First-principles data

compound & theory & remark & thermodynamic threshold energy at 0 K [eV] \\
\hline
gas-phase dissociative ionization e⁻ + GaH2Et → GaHEt + H⁺ + 2 e⁻ & B2GP-PLYP-D3(BJ)//ωB97X-D3(BJ) & not checked against measurements & 16.91 \\
the gas-phase dissociative electron attachment e⁻ + SeOF4 → SeF4⁻ + O & PBE0-D3(BJ)//ωB97X-D3(BJ) & not checked against measurements & -0.57 \\
the gas-phase dissociative ionization e⁻ + Ir(CO)(PF3) → Ir(PF3)⁺ + CO + 2 e⁻ & CCSD(T)//ωB97X-D3(BJ) & not checked against measurements & 10.26 \\
polar dissociation of an isolated PbI$_3$ molecule by electron impact to isomerized PbI$_2$⁺ and I⁻ & PBE0-D3(BJ)//ωB97X-D3(BJ) & not checked against measurements & 6.27 \\
the gas-phase dissociative ionization e⁻ + AlOBr → AlO + Br⁺ + 2 e⁻ & r2SCAN-D4//ωB97X-D3(BJ) & not checked against measurements & 15.52 \\
gas-phase dissociative electron attachment e⁻ + InCl2(NMe3) → InCl(NMe3) + Cl⁻ & B2GP-PLYP-D3(BJ)//ωB97X-D3(BJ) & not checked against measurements & -1.20 \\
electron-induced heterolytic cleavage MoOF$_4$ → MoOF$_3$⁺ + F⁻ in the gas phase & ωB97M-V//ωB97X-D3(BJ) & not checked against measurements & 10.16 \\
the gas-phase dissociative ionization e⁻ + SiMe2F2 → SiMe2F + F⁺ + 2 e⁻ & B2GP-PLYP-D3(BJ)//ωB97X-D3(BJ) & not checked against measurements & 24.32 \\
gas-phase ion-pair formation e⁻ + SnMe3(OiPr) → SnMe3⁻ + OiPr⁺ (rearranged) + e⁻ & B2GP-PLYP-D3(BJ)//ωB97X-D3(BJ) & not checked against measurements & 7.66 \\
electron-induced heterolytic cleavage SiCl$_3$(OH) → SiCl$_2$(OH)⁺ + Cl⁻ in the gas phase & CCSD(T)//ωB97X-D3(BJ) & not checked against measurements & 8.77 \\
reaction GaCl$_2$(NH$_2$)(g) + e⁻ → GaCl$_2$⁺(g) + NH$_2$(g) + 2e⁻ & B2GP-PLYP-D3(BJ)//ωB97X-D3(BJ) & not checked against measurements & 11.79 \\
the gas-phase ion-pair formation e⁻ + Lu(OH)2 → Lu(OH)⁺ + OH⁻ + e⁻ & PBE0-D3(BJ)//ωB97X-D3(BJ) & not checked against measurements & 9.44 \\